With CCSD(T)//ωB97X-D3(BJ), we obtain for the gas-phase dissociative electron attachment e⁻ + Se(NH2)(OiPr) → Se(NH2) + OiPr⁻ (remark: not checked against measurements) a thermochemical onset at 0 K of 0.58 eV.
Calculations on gaseous MnI(CO)2⁺ (cation of: dicarbonyliodomanganese) with ωB97M-V//ωB97X-D3(BJ) yield a spin multiplicity of the lowest electronic state of 6.
Calculations on the reaction ZnEt2 → ZnEt* + Et* (dissociative adsorption) on Mo(110) with an ordered (2×1) O adlayer in triply coordinated sites at θ = 1/2 (1.12 nm² cell) with rev-vdW-DF2//r2SCAN+rVV10 (remark: r2SCAN+rVV10 missed its lab check on barriers) yield an activation energy with respect to the adsorbed reactant of 0.02 eV, a transition state energy with respect to the isolated reactants of -0.95 eV, a reverse barrier of 0.67 eV and an overall energy barrier (largest rise from any state to a later one) of 0.02 eV.
Calculations on the gas-phase electron-impact dissociative ionization MnBr + e⁻ → Mn⁺ + Br + 2e⁻ with r2SCAN-D4//ωB97X-D3(BJ) (remark: not checked against measurements; includes a large, rough spin-orbit shift) yield a thermochemical onset at 0 K of 10.49 eV.